Formula	Space group	Method	Remark	Calculated VBM–CBM gap [eV]	measured
LaN	F-43m	HSE06	-	2.2	-
CsAgBiBr₆	C2	HSE06	-	1.2	-
ZrNiIn₅	P4/mmm	r2SCAN	-	0.0	-
Li2SmSbS4	P2/m	HSE06	4f levels left out	1.9	-
Cs2NaDyBr6	Fm-3m	HSE06	4f levels left out	5.5	-
MnAl₃	Pmmn	r2SCAN	-	0.0	MnAl3 (phase not stated): band gap 0 eV (metallic, no gap)
Ni12AlB5	Immm	r2SCAN	-	0.0	-
AgCdCr₄Se₈	F4̄3m	HSE06	-	0.0	-
CsNaNbOF₅	Pbcn	HSE06	-	6.4	-
La₂Pd₂Cu₃	C2/m	r2SCAN	-	0.0	-
NaTl3Mo2O8	P-3m1	r2SCAN	-	3.7	-
Ni2RhSb	I-4m2	HSE06	-	0.0	-
Na₂TmSbS₄	P2/m	HSE06	4f levels left out	2.1	-
C₁₆H₂₄AgKN₄O₁₂	I4/m	HSE06	-	3.4	-
AgZrO(AsO4)	C2/c	HSE06	-	3.9	-
KTl₄Np₃O₁₂	Im3̄m	HSE06	-	0.0	-